Calculated properties

According to r²SCAN+rVV10//rev-vdW-DF2, the reaction HCHO* → HCO* + H* on Rh(111) precovered with 1.9 (EtCp) per nm² (1.57 nm² cell) (remark: the same calculation in rev-vdW-DF2 missed its lab check on clean surfaces' barriers; any barrier to entering the layer is left out; the slab's lower magnetic state isn't used) has a saddle-point energy with respect to the gaseous reactant of -1.21 eV. According to optB88-vdW//rev-vdW-DF2, the reaction CH3CH2I* → C2H5* + I* on Mo(110) precovered with 1.7 PhEt per nm² (1.75 nm² cell, PhEt: ethylbenzene) (remark: the same calculation in rev-vdW-DF2 missed its lab check on clean surfaces' barriers; a structure isn't fully relaxed; the search may have missed a lower arrangement of the layer; any barrier to entering the layer is left out) has a saddle-point energy with respect to the gaseous reactant of -1.08 eV. At the rev-vdW-DF2 level, the reaction N2H4* → 2 NH2* on Ru(0001) precovered with 2.0 CH2CHCHCH2 per nm² (1.02 nm² cell) (remark: this method missed its lab check on clean surfaces' barriers; any barrier to entering the layer is left out) shows a saddle-point energy with respect to the gaseous reactant of -0.81 eV. According to r²SCAN+rVV10//rev-vdW-DF2, the reaction Ir(acac)3* → Ir(CH3C(O)CC(CH3)O)(acac)2* + H* on Ir(111) precovered with 3.1 C2H5 per nm² (1.61 nm² cell, acac: acetylacetonate) (remark: the same calculation in rev-vdW-DF2 missed its lab check on clean surfaces' barriers; the barrier may be too high, as the path starts above the reactants' lowest state; any barrier to entering the layer is left out) has a saddle-point energy with respect to the gaseous reactant of -1.45 eV. At the r²SCAN+rVV10//rev-vdW-DF2 level, the reaction Co(Me-amd)2* → Co(CH3NC(CH3)NCH2)(Me-amd)* + H* on Co/Si-terminated CoSi(100) precovered with 2.6 N(CH3)2 per nm² (1.56 nm² cell, Me-amd: N,N'-dimethylacetamidinate) (remark: the same calculation in rev-vdW-DF2 missed its lab check on clean surfaces' barriers; the slab's lower magnetic state isn't used; may be bound too weakly, as this method favours another spin) shows a saddle-point energy with respect to the gaseous reactant of -1.96 eV. At the RPBE//rev-vdW-DF2 level, the splitting of surface-bound SiFI3 into surface-bound SiI3 and one fluorine adatom on the silicon/titanium-terminated (131) face of C54 TiSi2 (a-axis shortest, c-axis longest) (remark: the path may rise further; it probably has a faster way to split; only an estimate, as no saddle converged) shows a saddle-point energy with respect to the gaseous reactant of -0.45 eV. According to RPBE//rev-vdW-DF2, the reaction SiH4* → SiH3* + H* on Si-terminated CoSi2(111) precovered with 6.3 CH2CHCH2 per nm² (slab cell with a surface area of 1.12 nm²) (remark: the barrier may be too high, as the path starts above the reactants' lowest state; the surface itself rearranges; the layer rearranges into a higher form than its reference, and a lower one may exist; the search may have missed a lower arrangement of the layer; the barrier may be too low, as DFT didn't follow the whole path) has a saddle-point energy with respect to the gaseous reactant of 2.89 eV.